- cubic CrVW2 in Fm-3m, cubic: r²SCAN colour CIELAB (L*) 80, colour CIELAB (a*) 0.00, colour CIELAB (b*) -1, colour CIELAB (C*) 1
- tetragonal BiCu4Sb3Sr2 in P-4m2, tetragonal: r²SCAN colour CIELAB (L*) 70, colour CIELAB (a*) -3, colour CIELAB (b*) -8, colour CIELAB (C*) 9
- MgPdPtIn in F-43m: r²SCAN colour CIELAB (L*) 80, colour CIELAB (a*) 6, colour CIELAB (b*) 25, colour CIELAB (C*) 26
- orthorhombic Ge8Ni3Y4 in Pmm2, orthorhombic: r²SCAN colour CIELAB (L*) 76, colour CIELAB (a*) 0.00, colour CIELAB (b*) 2, colour CIELAB (C*) 2
- V12Al3C8 in P63/mcm: r²SCAN colour CIELAB (L*) 77, colour CIELAB (a*) 0.00, colour CIELAB (b*) 4, colour CIELAB (C*) 4
- tetragonal RhSrZr in P4/nmm, tetragonal: r²SCAN colour CIELAB (L*) 70, colour CIELAB (a*) 2, colour CIELAB (b*) -5, colour CIELAB (C*) 5
- YAm2O6 in Immm: r²SCAN colour CIELAB (L*) 41, colour CIELAB (a*) 10, colour CIELAB (b*) -7, colour CIELAB (C*) 12
- Ti7TaC8 in Fm-3m: r²SCAN colour CIELAB (L*) 73, colour CIELAB (a*) 2, colour CIELAB (b*) -2, colour CIELAB (C*) 2
- tetragonal AlAuNb2 in I4/mmm, tetragonal: r²SCAN colour CIELAB (L*) 79, colour CIELAB (a*) -1, colour CIELAB (b*) -1, colour CIELAB (C*) 1
- trigonal Cu2RbSb2Y in P-3m1, trigonal: r2SCAN+rVV10 colour CIELAB (L*) 70, colour CIELAB (a*) 5, colour CIELAB (b*) 3, colour CIELAB (C*) 5
- Mg2Ag5Al in Pbam: r²SCAN colour CIELAB (L*) 88, colour CIELAB (a*) -1, colour CIELAB (b*) 2, colour CIELAB (C*) 2
- tetragonal Ag12Au3Ga in P4/mmm, tetragonal: r²SCAN colour CIELAB (L*) 95, colour CIELAB (a*) -2, colour CIELAB (b*) 7, colour CIELAB (C*) 7
- tetragonal CuTa2 in I4/mmm, tetragonal: r²SCAN colour CIELAB (L*) 78, colour CIELAB (a*) 3, colour CIELAB (b*) -1, colour CIELAB (C*) 3
- tetragonal AgCaGa2Pt in P4/nmm, tetragonal: r²SCAN colour CIELAB (L*) 86, colour CIELAB (a*) -2, colour CIELAB (b*) 5, colour CIELAB (C*) 5
- tetragonal RhTaV in P4mm, tetragonal: r²SCAN colour CIELAB (L*) 81, colour CIELAB (a*) 3, colour CIELAB (b*) 3, colour CIELAB (C*) 4
- monoclinic HfN4NbSc2 in P2/m, monoclinic: r²SCAN colour CIELAB (L*) 84, colour CIELAB (a*) -3, colour CIELAB (b*) 46, colour CIELAB (C*) 47
- tetragonal Bi2CsTl6 in P4/mmm, tetragonal: r2SCAN+rVV10 colour CIELAB (L*) 82, colour CIELAB (a*) -1, colour CIELAB (b*) -1, colour CIELAB (C*) 2
- tetragonal ZnZr7 in P4/mmm, tetragonal: r²SCAN colour CIELAB (L*) 82, colour CIELAB (a*) 2, colour CIELAB (b*) 6, colour CIELAB (C*) 6
- tetragonal Ca2Ga10Pt in I4/mmm, tetragonal: r²SCAN colour CIELAB (L*) 81, colour CIELAB (a*) -2, colour CIELAB (b*) -2, colour CIELAB (C*) 2
- orthorhombic RuV2 in Cmcm, orthorhombic: r²SCAN colour CIELAB (L*) 83, colour CIELAB (a*) 0.00, colour CIELAB (b*) 0.00, colour CIELAB (C*) 1
- Hf3TaSb in C2/m: r²SCAN colour CIELAB (L*) 78, colour CIELAB (a*) 1, colour CIELAB (b*) 1, colour CIELAB (C*) 2
- cubic CoInZnZr in F-43m, cubic: r²SCAN colour CIELAB (L*) 75, colour CIELAB (a*) 1, colour CIELAB (b*) 0.00, colour CIELAB (C*) 1
- orthorhombic AuCaIn4 in Cmcm, orthorhombic: r²SCAN colour CIELAB (L*) 87, colour CIELAB (a*) 2, colour CIELAB (b*) -1, colour CIELAB (C*) 2
- cubic AgPd4Se8 in F-43m, cubic: r²SCAN colour CIELAB (L*) 77, colour CIELAB (a*) 0.00, colour CIELAB (b*) 2, colour CIELAB (C*) 2
- IrSi4P4 in P1: r²SCAN colour CIELAB (L*) 60, colour CIELAB (a*) -1, colour CIELAB (b*) -14, colour CIELAB (C*) 15
- La2NiPtC in P4/mmm: r²SCAN colour CIELAB (L*) 75, colour CIELAB (a*) -2, colour CIELAB (b*) 5, colour CIELAB (C*) 5
- rhombohedral Cr3GaTa2 in R-3m, rhombohedral: r²SCAN colour CIELAB (L*) 82, colour CIELAB (a*) -2, colour CIELAB (b*) 2, colour CIELAB (C*) 3
- rhombohedral AuLaSSn in R-3m, rhombohedral: r2SCAN+rVV10 colour CIELAB (L*) 71, colour CIELAB (a*) 4, colour CIELAB (b*) -4, colour CIELAB (C*) 6
- tetragonal Ag3RuY4 in P4/mmm, tetragonal: r²SCAN colour CIELAB (L*) 75, colour CIELAB (a*) -2, colour CIELAB (b*) 14, colour CIELAB (C*) 14
- tetragonal CrFe2Mn5 in I4/mmm, tetragonal: r²SCAN colour CIELAB (L*) 82, colour CIELAB (a*) 1, colour CIELAB (b*) 7, colour CIELAB (C*) 7
- MgRh3C in Pm-3m: r²SCAN colour CIELAB (L*) 82, colour CIELAB (a*) -2, colour CIELAB (b*) 8, colour CIELAB (C*) 8
- orthorhombic TiW in Pmmn, orthorhombic: r²SCAN colour CIELAB (L*) 79, colour CIELAB (a*) -1, colour CIELAB (b*) 3, colour CIELAB (C*) 3